First-principles data

m-hafnium oxide, Lu_Hf-Ta_Hf complex, charge +1, spin 1/2, about C1 symmetry, nucleus: Ta with 7 O at 1.91 to 2.21 Å, part of the defect, 3.71 Å from the atom with the most spin / HSE06 hybrid DFT (remark: transition-metal guests' couplings missed their lab check; the PAW potential made test molecules' isotropic parts too large; the isotropic part lacks core polarization; in a test radical the isotropic part was over 25% off the all-electron value) / smallest-magnitude principal value of the ¹⁸¹Ta hyperfine coupling tensor -2.72 MHz / tantalum-181 hyperfine A-tensor principal value of intermediate magnitude -3.10 MHz / principal ¹⁸¹Ta hyperfine coupling constant (largest in magnitude) -3.37 MHz